Calculated properties

crystal	symmetry	functional	result
HfVO4	I-4m2	DFT (r2SCAN)	volume per atom 12.3 Å³ per atom
RbAgSiBr6	P312	DFT (LDA)	C11 34.29 GPa; C12 27.83 GPa; C13 17.71 GPa; C33 16.53 GPa; C44 10.96 GPa